Calculated properties

Calculations on heavily Se-doped InN (P6₃mc) at a doping level of 4.5×10²⁰ cm⁻³ (1.39% of N replaced) (neutral dopants on a regular lattice, r2SCAN cell of the dopant-free crystal, SOC off) with LAK on r2SCAN geometries (remark: not checked against measurements) yield a Fermi level position with respect to the conduction band edge (E_F − E_c) of 1.171 eV.